Simulation summary

ordered Sc$_{0.125}$Al$_{0.875}$N (Cm), substitutional silicon impurity at the aluminum site, ordered alloy, Wyckoff position 4b, coordinated by 4 N at an average distance of 1.89 Å
functional: DFT-HSE06
remark: a lower state may be missing; a further charge may be stable; this method missed its lab check
highest stable charge state: 1 e
lowest stable net charge: -1 e